Computed values

c-CH(CH3)CH2CH2CH2CH2CH2/Mo(110); rev-vdW-DF2 (remark: this method missed its lab check on binding energies); adsorption Gibbs free energy ΔG_ads(T, p) at T = 200 °C and p = 10 Pa, harmonic approximation: 0.41 eV; adsorption Gibbs free energy ΔG_ads(T, p) at T = 300 °C and p = 10 Pa, harmonic approximation: 0.66 eV; adsorption Gibbs free energy ΔG_ads(T, p) at T = 400 °C and p = 10 Pa, harmonic approximation: 0.90 eV